First-principles data

r²SCAN run on CuAu-ordered AlGaN₂, superlattice with 1/1 periodicity finished: κ_l,avg (300 K) = 149.5 W/(m K), phonon thermal conductivity κ_ph in the plane normal to c at room temperature = 164.4 W/(m K), average lattice thermal conductivity of the isotopically pure crystal at room temperature = 160.3 W/(m K)
r²SCAN run on In₄GaP₂Sb₃ (R3m), biaxial ε_∥ = +1.6%, (0001) plane finished: out-of-plane strain ε_⊥ for the (0001) orientation = -0.854 %
mBJ run on InGa₅Sb₆ (R3) finished: computed energy gap = 0.53 eV
SevenNet-0 (machine-learned potential) run on CaScCu₂Pb₂ (P3̄m1), (0001)-plane biaxial strain: +1.5%, cell clamped out of plane (remark: without LO-TO splitting) finished: highest optical phonon frequency at Γ = 157 cm⁻¹
HSE run on Hf2Ta2CN3 (P3m1), on the lattice of Hf2Zr2CN3 finished: computed energy gap = 0.00 eV
r²SCAN run on IrPSe (Pmn2₁) finished: hole conductivity effective mass (directional harmonic mean) = 0.343 m0
rMS-RPBEl run on FrRb₂Ag₃As₂ (R3̄m) finished: V/N = 33.5 Å3/atom
GGA-PBEsol run on Ba₂AsI (R3̄m) finished: formation energy = -1.57 eV atom⁻¹